Calculated properties

Rb3Mn2Fe2S6 (C2/m)
functional: r2SCAN
magnetization M: 0.0 μB per atom